Q: What does HISS give for φ-AgIn2 (I4/mcm) (remark: doubtful: the k-mesh, or the interpolation on it, may be too coarse)?
A: The density of states N(E) averaged over approximately E_F ± 0.4 eV is 0.304 states/eV per atom.

Task: estimate the HSE06 result for an antimony atom occupying a phosphorus lattice site in Be2GeSiP4 (I-4) (1 in every 16 substituted).
Answer: theoretical max. energy gap near E_F 1.332 eV and theoretical occupied-unoccupied gap 1.332 eV

Q: What does HSE06 give for the (010) surface of PtSeTe (P2_1/m) (9.8 Å thick layer) (remark: doubtful: it includes the strain energy of another functional's geometry)?
A: The surface energy σ is 0.89 J/m².

Q: What does PBEsol give for a hafnium atom occupying a titanium lattice site in TiTaWRu (P4mm) (1 in every 8 substituted)?
A: The density of states N(E) averaged over approximately E_F ± 0.4 eV is 0.573 states/eV per atom.

Task: estimate the r2SCAN result for a tantalum atom occupying a scandium lattice site in L21 ScCu2Al (1 in every 8 substituted).
Answer: density of states N(E) averaged over approximately E_F ± 0.4 eV 0.309 states/eV per atom

Q: What does r2SCAN give for the (001) surface of Ru4Ni3 (C2/m) (7.6 Å thick layer)?
A: The density of states N(E) averaged over approximately E_F ± 0.2 eV is 1.331 states/eV per atom.

Task: estimate the r2SCAN+D3(BJ)-ATM result for a neutral platinum-on-selenium antisite (site 9 of 9) in VPt4SSe9 (P3m1) (45-atom host supercell, chemical potentials taken from the elemental phases) (remark: doubtful: it includes the strain energy of another functional's geometry).
Answer: defect formation enthalpy ΔH_f 0.94 eV

Q: What does MGGAC give for the (110) surface of KBaSb (F-43m) (8.6 Å thick layer)?
A: The ionization energy is 3.22 eV.

Q: What does r2SCAN+SOC give for the (0001) surface of Cs2TaBr6 (P-3m1) (12.5 Å film)?
A: The surface energy σ is 0.05 J/m².

Q: What does r2SCAN give for Ag5Pd3Al (Imm2)?
A: The crystallographic density D_x is 10.15 g/cc, the average distance from each atom to its closest neighbor is 2.733 Å, the unit-cell edge length a is 3.880 Å, the lattice parameter b is 8.742 Å, the c-axis lattice parameter is 8.545 Å and the mean Pd–neighbor distance (12 nearest neighbors) is 2.835 Å.

Task: estimate the SCAN+rVV10 result for a tin atom occupying an indium lattice site (next to 4 P) in In5Ga3P6Sb2 (Fmm2) (1 in every 10 substituted) (remark: doubtful: it includes the strain energy of another functional's geometry).
Answer: substitution energy 1.20 eV

Q: What does PBEsol give for Y5AuTe4 (I4/m)?
A: The ΔH_f is -1.29 eV atom⁻¹.

Task: estimate the PBEsol result for an indium atom occupying a zinc lattice site in Ca3Ni7Zn2 (C2/m) (1 in every 6 substituted).
Answer: substitution energy 0.43 eV

Task: estimate the HSE06 result for the (11-20) surface of KAgF6 (R-3m) (7.7 Å film).
Answer: theoretical minimum direct band gap 3.782 eV

Q: What does HSE06 give for a copper atom occupying an aluminum lattice site (6-fold site) in δ-Al3Ni2 (P-3m1) (1 in every 18 substituted) (remark: doubtful)?
A: The substitution energy is 1.87 eV.

Q: What does PBEsol give for a neutral nitrogen vacancy defect (site 4 of 6) in Ga3AlN3As (Pm) (32-site supercell)?
A: The density of states N(E) averaged over approximately E_F ± 0.4 eV is 0.089 states/eV per atom.